{"compound": "ZnCo4Fe2Si", "space_group": "P4/nmm, No. 129", "system": "superlattice with a 2 + 2 repeat", "method": "DFT (LDA)", "magnetocrystalline anisotropy constant K (K > 0 for an easy axis) [MJ/m³]": 0.078, "atomic orbital magnetic moment (most magnetic element) [Bohr magnetons]": 0.053, "Poisson's ratio (Hill)": 0.319, "aggregate compressional wave velocity VP [km/s]": 6.579, "vt (polycrystal) [km/s]": 3.392, "Debye temperature from elastic wave velocities [K]": 516.7}